DFT results

AM05 gives a neutral barium vacancy (site 1 of 3) in Ba3Mn2CoO9 (space group R3m, No. 160) (30-atom cell, from the pure elements) (remark: doubtful: it includes the strain energy of another functional's geometry) a defect formation energy of 8.11 eV.
SOGGA11 predicts that a neutral lead-on-tin antisite (next to 3 Se) in PbSnSSe (space group Pm, No. 6) (32-atom cell, from the pure elements) (remark: doubtful: it includes the strain energy of another functional's geometry) has a defect formation energy of -0.05 eV.
hybrid DFT (HSE06) gives a neutral boron vacancy in La2Ir5B4 (space group Fmmm, No. 69) (33-atom cell, from the pure elements) (remark: doubtful: it includes the strain energy of another functional's geometry) a defect formation energy of 1.27 eV.
DFT-PBEsol predicts that a neutral Hf vacancy (5-fold site) in Hf5Pt3 (space group P63/mcm) (32-atom cell, Hf-rich) has a defect formation energy of 3.30 eV.
DFT (LDA) predicts that a neutral niobium-on-platinum antisite (site 2 of 4) in Zr2NbPt9 (space group P4/mmm, No. 123) (24-atom cell, from the pure elements) (remark: doubtful: it includes the strain energy of another functional's geometry) has a defect formation energy of 1.18 eV.
hybrid DFT (HSE06) gives a neutral tin-on-aluminum antisite in Hf5AlSn2 (space group C2/c, No. 15) (32-atom cell, from the pure elements) (remark: doubtful: it includes the strain energy of another functional's geometry) a defect formation energy of -0.11 eV.
r2SCAN+SOC gives the neutral tellurium self-interstitial in Zr6RuTe2 (space group P31m, No. 157) (27-atom cell, from the pure elements) (remark: doubtful: it includes the strain energy of another functional's geometry) a defect formation energy of 2.59 eV.
DFT (r2SCAN) predicts that a neutral Se vacancy (site 5 of 6) in MgCd2Zn3Se6 (space group P3m1) (36-atom cell, from the pure elements) has a defect formation energy of 3.94 eV.
SOGGA predicts that a neutral magnesium-on-copper antisite in Mg4AuCu (space group I422, No. 97) (48-atom cell, from the pure elements) (remark: doubtful: it includes the strain energy of another functional's geometry) has a defect formation energy of 0.53 eV.
hybrid DFT (HSE06) gives a neutral Ga vacancy in Ta3GaC2 (space group P63/mmc) (48-atom cell, from the pure elements) (remark: doubtful: it includes the strain energy of another functional's geometry) a defect formation energy of 3.20 eV.
PET-OMat-S (machine-learned potential) gives the neutral nitrogen interstitial in Rh4Cu5 (space group I4/mmm, No. 139) (27-atom cell, Rh-rich) a defect formation energy of 1.11 eV.
rVV10 predicts that a neutral platinum vacancy (6-fold site) in Pt2BiSe3 (space group R-3m, No. 166) (48-atom cell, from the pure elements) has a defect formation energy of 1.06 eV.
DFT (LDA) predicts that a neutral Pt vacancy (site 2 of 2) in Rb2Pt3S4 (space group Fmmm) (36-atom cell, from the pure elements) (remark: doubtful: it includes the strain energy of another functional's geometry) has a defect formation energy of 1.81 eV.
DFT (LDA) gives a neutral La-on-Ca antisite in Ca2LaAlN (space group P4/mmm) (30-atom cell, from the pure elements) (remark: doubtful: it includes the strain energy of another functional's geometry) a defect formation energy of -0.59 eV.
DFT (r2SCAN) gives a neutral S vacancy (6-fold site) in a sheet of CaBi2S4 (28-atom cell, from the pure elements) a defect formation energy of 3.31 eV.
optB88-vdW gives a neutral boron vacancy in ditungsten boride (space group I4/mcm, No. 140) (24-atom cell, W-rich) (remark: doubtful: it includes the strain energy of another functional's geometry) a defect formation energy of 0.94 eV.
PET-OMAD-S (machine-learned potential) gives a neutral calcium vacancy (next to 3 Au and 4 Pt) in Ca2PtAu (space group Amm2, No. 38) (24-atom cell, from the pure elements) a defect formation energy of 3.13 eV.
DFT-PBEsol gives a neutral oxygen vacancy (next to 1 Mn and 2 Pt) in a sheet of MnPt3O8 (36-atom cell, from the pure elements) (remark: not the ground state) a defect formation energy of 2.44 eV.
DFT-PBEsol gives the neutral hydrogen interstitial in Au2CuSnTe4 (space group I-42m, No. 121) (32-atom cell, from the pure elements) a defect formation energy of 0.48 eV.
PET-OMat-S (machine-learned potential) gives a neutral niobium vacancy in NbCo4Al5 (space group P4/mmm, No. 123) (40-atom cell, from the pure elements) a defect formation energy of 1.97 eV.
optB88-vdW gives the neutral hydrogen interstitial in Sc8C3Se4O (space group R-3m, No. 166) (32-atom cell, from the pure elements) (remark: doubtful: it includes the strain energy of another functional's geometry) a defect formation energy of 0.44 eV.
DFT-PBEsol predicts that a neutral tellurium vacancy (site 5 of 5) in Pb4Sn3Se2Te5 (space group Cm, No. 8) (42-atom cell, from the pure elements) has a defect formation energy of 2.05 eV.
DFT (LDA) gives a neutral O vacancy (next to 1 Cu and 3 Ga) in Cu2InGaO4 (space group P-3m1) (32-atom cell, from the pure elements) (remark: doubtful: it includes the strain energy of another functional's geometry) a defect formation energy of 5.17 eV.
DFT (r2SCAN) predicts that a neutral aluminum-on-indium antisite in In2GaAlN4 (space group P-42m, No. 111) (32-atom cell, from the pure elements) has a defect formation energy of -2.89 eV.
DFT-PBEsol gives a neutral phosphorus-on-arsenic antisite in InGaPAs (space group P-4m2, No. 115) (32-atom cell, from the pure elements) a defect formation energy of -0.11 eV.
DFT (r2SCAN) predicts that a neutral zirconium vacancy in HfZr2Zn3 (space group P4/mmm, No. 123) (24-atom cell, from the pure elements) has a defect formation energy of 2.36 eV.
DFT-PBEsol predicts that a neutral Pd vacancy (site 2 of 4) in Pd5Bi2 (space group P-1) (28-atom cell, Bi-rich) has a defect formation energy of 0.08 eV.
DFT (r2SCAN) gives a neutral selenium vacancy (site 4 of 4) in MgPbSn4Se6 (space group P2/m, No. 10) (24-atom cell, from the pure elements) a defect formation energy of 2.07 eV.
hybrid DFT (HSE06) gives a neutral Sr interstitial in Sr2In2Al (space group C2/m) (30-atom cell, from the pure elements) (remark: doubtful: it includes the strain energy of another functional's geometry) a defect formation energy of 1.47 eV.
SevenNet-l3i5 (machine-learned potential) predicts that a neutral scandium vacancy (next to 2 As, 1 Ge and 3 Te) in Sc4GeAsTe2 (space group P2/m, No. 10) (32-atom cell, from the pure elements) has a defect formation energy of 2.87 eV.
r2SCAN+rVV10 predicts that the neutral cesium self-interstitial in double perovskite cesium sodium iron chloride (space group Fm-3m, No. 225) (30-atom cell, from the pure elements) (remark: doubtful: it includes the strain energy of another functional's geometry) has a defect formation energy of -0.65 eV.
WC gives a neutral tellurium-on-platinum antisite in Pt3SeTe5 (space group P31m, No. 157) (27-atom cell, from the pure elements) (remark: doubtful: it includes the strain energy of another functional's geometry) a defect formation energy of 1.37 eV.